Simulation summary

CaRu4Sn6 (I-42m), Bi on the Sn site (Bi_Sn) (site 1 of 2), on 1 of 18 sublattice sites by PBEsol → density of states N(E) averaged over approximately EF ± 0.4 eV 0.621 states/eV per atom
FeRuSi (Cmcm) by LDA → density of states N(E) averaged over approximately EF ± 0.4 eV 0.997 states/eV per atom, spin polarization around the Fermi energy -17.35 %, largest single-site spin moment (m_max) 1.472 Bohr magnetons